DFT results

[HSE06] MgBe7O8 (P3m1, no. 156), temperature: 300, grain: 20: lattice thermal conductivity in its best direction at 300 K by the Boltzmann equation in HSE06 = 56.32 W/(m K), mean lattice thermal conductivity with one isotope of each element at 300 K by the Boltzmann equation in HSE06 = 51.75 W/(m K), share of the heat-carrying phonons' scattering that is by four-phonon collisions at 300 K by the Boltzmann equation in HSE06 = 3.0 %, free path beyond which half of the heat is carried at 300 K by the Boltzmann equation in HSE06 = 73.9 nm, lattice thermal conductivity along a at 300 K by the Boltzmann equation in HSE06 = 47.40 W/(m K), lattice thermal conductivity along b at 300 K by the Boltzmann equation in HSE06 = 47.40 W/(m K)
[HSE06] Sc2RuGe (F-43m, no. 216), temperature: 300: lattice thermal conductivity in its best direction at 300 K by the Boltzmann equation in HSE06 = 1.75 W/(m K), mean lattice thermal conductivity with one isotope of each element at 300 K by the Boltzmann equation in HSE06 = 1.76 W/(m K), share of the heat-carrying phonons' scattering that is by four-phonon collisions at 300 K by the Boltzmann equation in HSE06 = 7.3 %, free path beyond which half of the heat is carried at 300 K by the Boltzmann equation in HSE06 = 1.7 nm, lattice thermal conductivity along a at 300 K by the Boltzmann equation in HSE06 = 1.75 W/(m K), lattice thermal conductivity along b at 300 K by the Boltzmann equation in HSE06 = 1.75 W/(m K)
[HSE06] TlVTeO6 (Cc, no. 9), temperature: 300: lattice thermal conductivity in its best direction at 300 K by the Boltzmann equation in HSE06 = 1.86 W/(m K), mean lattice thermal conductivity with one isotope of each element at 300 K by the Boltzmann equation in HSE06 = 1.73 W/(m K), share of the heat-carrying phonons' scattering that is by four-phonon collisions at 300 K by the Boltzmann equation in HSE06 = 13.5 %, free path beyond which half of the heat is carried at 300 K by the Boltzmann equation in HSE06 = 4.5 nm, lattice thermal conductivity along a at 300 K by the Boltzmann equation in HSE06 = 1.50 W/(m K), lattice thermal conductivity along b at 300 K by the Boltzmann equation in HSE06 = 1.83 W/(m K)
[HSE06] RuAl3 (P42/mnm), temperature: 300: lattice thermal conductivity in its best direction at 300 K by the Boltzmann equation in HSE06 = 9.66 W/(m K), mean lattice thermal conductivity with one isotope of each element at 300 K by the Boltzmann equation in HSE06 = 9.05 W/(m K), share of the heat-carrying phonons' scattering that is by four-phonon collisions at 300 K by the Boltzmann equation in HSE06 = 3.7 %, free path beyond which half of the heat is carried at 300 K by the Boltzmann equation in HSE06 = 66.2 nm, lattice thermal conductivity along a at 300 K by the Boltzmann equation in HSE06 = 9.66 W/(m K), lattice thermal conductivity along b at 300 K by the Boltzmann equation in HSE06 = 9.66 W/(m K)
[HSE06] AlSb (F-43m), temperature: 300: lattice thermal conductivity in its best direction at 300 K by the Boltzmann equation in HSE06 = 60.69 W/(m K), mean lattice thermal conductivity with one isotope of each element at 300 K by the Boltzmann equation in HSE06 = 63.97 W/(m K), share of the heat-carrying phonons' scattering that is by four-phonon collisions at 300 K by the Boltzmann equation in HSE06 = 22.7 %, free path beyond which half of the heat is carried at 300 K by the Boltzmann equation in HSE06 = 340.6 nm, lattice thermal conductivity along a at 300 K by the Boltzmann equation in HSE06 = 60.69 W/(m K), lattice thermal conductivity along b at 300 K by the Boltzmann equation in HSE06 = 60.69 W/(m K) [expt.: thermal conductivity 0.56 W/(cm K) (zincblende, 300 K)]
[HSE06] K3Ba4AgZr4Nb4O24 (P-43m, no. 215), temperature: 300: lattice thermal conductivity in its best direction at 300 K by the Boltzmann equation in HSE06 = 4.05 W/(m K), mean lattice thermal conductivity with one isotope of each element at 300 K by the Boltzmann equation in HSE06 = 4.07 W/(m K), share of the heat-carrying phonons' scattering that is by four-phonon collisions at 300 K by the Boltzmann equation in HSE06 = 16.6 %, free path beyond which half of the heat is carried at 300 K by the Boltzmann equation in HSE06 = 4.0 nm, lattice thermal conductivity along a at 300 K by the Boltzmann equation in HSE06 = 4.05 W/(m K), lattice thermal conductivity along b at 300 K by the Boltzmann equation in HSE06 = 4.05 W/(m K)
[HSE06] MgZnF4 (Cmmm), temperature: 300: lattice thermal conductivity in its best direction at 300 K by the Boltzmann equation in HSE06 = 12.83 W/(m K), mean lattice thermal conductivity with one isotope of each element at 300 K by the Boltzmann equation in HSE06 = 9.76 W/(m K), share of the heat-carrying phonons' scattering that is by four-phonon collisions at 300 K by the Boltzmann equation in HSE06 = 8.0 %, free path beyond which half of the heat is carried at 300 K by the Boltzmann equation in HSE06 = 13.8 nm, lattice thermal conductivity along a at 300 K by the Boltzmann equation in HSE06 = 7.95 W/(m K), lattice thermal conductivity along b at 300 K by the Boltzmann equation in HSE06 = 8.14 W/(m K)
[HSE06] KNa5AlAs3 (P-1, no. 2), temperature: 300: lattice thermal conductivity in its best direction at 300 K by the Boltzmann equation in HSE06 = 0.58 W/(m K), mean lattice thermal conductivity with one isotope of each element at 300 K by the Boltzmann equation in HSE06 = 0.53 W/(m K), share of the heat-carrying phonons' scattering that is by four-phonon collisions at 300 K by the Boltzmann equation in HSE06 = 23.4 %, free path beyond which half of the heat is carried at 300 K by the Boltzmann equation in HSE06 = 2.8 nm, lattice thermal conductivity along a at 300 K by the Boltzmann equation in HSE06 = 0.54 W/(m K), lattice thermal conductivity along b at 300 K by the Boltzmann equation in HSE06 = 0.57 W/(m K)
[HSE06] gallium antimonate (P-421m, no. 113), temperature: 300: lattice thermal conductivity in its best direction at 300 K by the Boltzmann equation in HSE06 = 26.68 W/(m K), mean lattice thermal conductivity with one isotope of each element at 300 K by the Boltzmann equation in HSE06 = 24.88 W/(m K), share of the heat-carrying phonons' scattering that is by four-phonon collisions at 300 K by the Boltzmann equation in HSE06 = 3.2 %, free path beyond which half of the heat is carried at 300 K by the Boltzmann equation in HSE06 = 64.1 nm, lattice thermal conductivity along a at 300 K by the Boltzmann equation in HSE06 = 23.54 W/(m K), lattice thermal conductivity along b at 300 K by the Boltzmann equation in HSE06 = 23.54 W/(m K)
[HSE06] MgGa2SiN4 (I-42m), temperature: 300: lattice thermal conductivity in its best direction at 300 K by the Boltzmann equation in HSE06 = 90.19 W/(m K), mean lattice thermal conductivity with one isotope of each element at 300 K by the Boltzmann equation in HSE06 = 93.45 W/(m K), share of the heat-carrying phonons' scattering that is by four-phonon collisions at 300 K by the Boltzmann equation in HSE06 = 1.9 %, free path beyond which half of the heat is carried at 300 K by the Boltzmann equation in HSE06 = 284.6 nm, lattice thermal conductivity along a at 300 K by the Boltzmann equation in HSE06 = 90.19 W/(m K), lattice thermal conductivity along b at 300 K by the Boltzmann equation in HSE06 = 90.19 W/(m K)
[HSE06] Mg2TaVO6 (R3, no. 146), temperature: 300, grain: 50 (remark: without scattering by spins): lattice thermal conductivity in its best direction at 300 K by the Boltzmann equation in HSE06 = 4.18 W/(m K), mean lattice thermal conductivity with one isotope of each element at 300 K by the Boltzmann equation in HSE06 = 4.06 W/(m K), lattice thermal conductivity along a at 300 K by the Boltzmann equation in HSE06 = 4.18 W/(m K), lattice thermal conductivity along b at 300 K by the Boltzmann equation in HSE06 = 4.18 W/(m K), lattice thermal conductivity along c at 300 K by the Boltzmann equation in HSE06 = 3.80 W/(m K)
[HSE06] Li2CuVSe2S2 (Cmm2), temperature: 300: lattice thermal conductivity in its best direction at 300 K by the Boltzmann equation in HSE06 = 8.15 W/(m K), mean lattice thermal conductivity with one isotope of each element at 300 K by the Boltzmann equation in HSE06 = 4.55 W/(m K), share of the heat-carrying phonons' scattering that is by four-phonon collisions at 300 K by the Boltzmann equation in HSE06 = 25.2 %, free path beyond which half of the heat is carried at 300 K by the Boltzmann equation in HSE06 = 56.0 nm, lattice thermal conductivity along a at 300 K by the Boltzmann equation in HSE06 = 2.84 W/(m K), lattice thermal conductivity along b at 300 K by the Boltzmann equation in HSE06 = 2.49 W/(m K)
[HSE06] CuZnO2 (P42/mmc), temperature: 300 (remark: without scattering by spins): lattice thermal conductivity in its best direction at 300 K by the Boltzmann equation in HSE06 = 41.77 W/(m K), mean lattice thermal conductivity with one isotope of each element at 300 K by the Boltzmann equation in HSE06 = 35.35 W/(m K), lattice thermal conductivity along a at 300 K by the Boltzmann equation in HSE06 = 41.77 W/(m K), lattice thermal conductivity along b at 300 K by the Boltzmann equation in HSE06 = 41.77 W/(m K), lattice thermal conductivity along c at 300 K by the Boltzmann equation in HSE06 = 16.73 W/(m K)
[HSE06] Pd2Ga2O7 (C2/m, no. 12): lattice thermal conductivity in its best direction at 300 K by the Boltzmann equation in HSE06 = 30.83 W/(m K)
[HSE06] half-Heusler ZrRuTe, temperature: 300: lattice thermal conductivity in its best direction at 300 K by the Boltzmann equation in HSE06 = 21.41 W/(m K), mean lattice thermal conductivity with one isotope of each element at 300 K by the Boltzmann equation in HSE06 = 23.83 W/(m K), share of the heat-carrying phonons' scattering that is by four-phonon collisions at 300 K by the Boltzmann equation in HSE06 = 4.0 %, free path beyond which half of the heat is carried at 300 K by the Boltzmann equation in HSE06 = 56.9 nm, lattice thermal conductivity along a at 300 K by the Boltzmann equation in HSE06 = 21.41 W/(m K), lattice thermal conductivity along b at 300 K by the Boltzmann equation in HSE06 = 21.41 W/(m K)
[HSE06] SrCu2O2 (I41/amd, no. 141), temperature: 300: lattice thermal conductivity in its best direction at 300 K by the Boltzmann equation in HSE06 = 2.55 W/(m K), mean lattice thermal conductivity with one isotope of each element at 300 K by the Boltzmann equation in HSE06 = 2.39 W/(m K), share of the heat-carrying phonons' scattering that is by four-phonon collisions at 300 K by the Boltzmann equation in HSE06 = 19.7 %, free path beyond which half of the heat is carried at 300 K by the Boltzmann equation in HSE06 = 11.1 nm, lattice thermal conductivity along a at 300 K by the Boltzmann equation in HSE06 = 2.30 W/(m K), lattice thermal conductivity along b at 300 K by the Boltzmann equation in HSE06 = 2.30 W/(m K)